First-principles data

1. TaS2, two-dimensional (2D) nanosheet: DFT (PBE) calculated energy gap 0.00 eV
2. BiInTe3, sheet: HSE03 calculated lowest direct bandgap 1.338 eV
3. YSc6AlN8 (Pmm2), +1.5% shear strain between [001] and [100]: DFT (PBE) strain energy 0.936 meV per atom, shear stress 1.723 GPa
4. AlBP2 (No. 12): rev-vdW-DF2 DOS within ~0.2 eV of E_F 0.051 states/eV per atom